Calculated properties

Compound & Space group & Case & Functional & Work function [eV] \\
\hline
LiZrTa & #194 & (10-10) surface, 4.1 Å film & optB88-vdW & 2.61 \\
NiAs-type VP & P63/mmc & (10-10) surface, 13.4 Å film & rev-vdW-DF2 & 5.03 \\
WTiC2 & #187 & (11-20) surface, 7.2 Å film & DFT-PBEsol & 4.32 \\
LaNiSi & #109 & (110) surface, 5.8 Å film & DFT-r2SCAN & 3.24 \\